Simulation summary

ZrNi7 (space group P-6m2) by PBEsol (remark: without LO-TO splitting) -> highest phonon wavenumber at q = 0 (without LO–TO splitting) 278 cm⁻¹
PbZnTe2 (space group R3m), +2% biaxial strain in the (0001) plane, other dimensions held by rVV10 (remark: without LO-TO splitting) -> highest phonon wavenumber at q = 0 (without LO–TO splitting) 179 cm⁻¹
C2H8ClNOPb (space group P-1) by rVV10 (remark: without LO-TO splitting) -> highest phonon wavenumber at q = 0 (without LO–TO splitting) 3089 cm⁻¹
Cr4InGa (space group P4/nmm) by PET-OMat-S (machine-learned potential) (remark: without LO-TO splitting) -> highest phonon wavenumber at q = 0 (without LO–TO splitting) 298 cm⁻¹
Pt3Ag2Cu2 (space group I4mm) by SevenNet-0 (machine-learned potential) (remark: without LO-TO splitting) -> highest phonon wavenumber at q = 0 (without LO–TO splitting) 228 cm⁻¹
β-Mn2V2O7, -2.4% biaxial strain in the (001) plane, other dimensions held by r2SCAN (remark: without LO-TO splitting) -> highest phonon wavenumber at q = 0 (without LO–TO splitting) 832 cm⁻¹
In4AlN4Sb (space group R3m) by PET-MAD-S 1.6 (machine-learned potential) (remark: without LO-TO splitting) -> highest phonon wavenumber at q = 0 (without LO–TO splitting) 756 cm⁻¹
Hf4IrRhCo2 (space group Amm2) by MACE-MPA-0 (machine-learned potential) (remark: without LO-TO splitting) -> highest phonon wavenumber at q = 0 (without LO–TO splitting) 171 cm⁻¹
RbAuF6 (space group R-3m) by PET-MAD-S 1.6 (machine-learned potential) (remark: without LO-TO splitting) -> highest phonon wavenumber at q = 0 (without LO–TO splitting) 615 cm⁻¹
Ta4Nb5 (space group I4/mmm) by PET-OMAD-S (machine-learned potential) (remark: without LO-TO splitting) -> highest phonon wavenumber at q = 0 (without LO–TO splitting) 172 cm⁻¹
Mo15Sn2Se19 (space group R-3c), -3% biaxial strain in the (0001) plane, other dimensions held by PET-MAD-S 1.6 (machine-learned potential) (remark: without LO-TO splitting) -> highest phonon wavenumber at q = 0 (without LO–TO splitting) 276 cm⁻¹
Hf4Si2CO (space group P-3m1) by PBEsol (remark: without LO-TO splitting) -> highest phonon wavenumber at q = 0 (without LO–TO splitting) 616 cm⁻¹